DFT results

## Nb2RhZn (space group P4/mmm)
DFT-r2SCAN results
calculated band gap: 0.00 eV

## RbBeI3 (space group C2/m)
DFT-HSE06 results
calculated band gap: 4.98 eV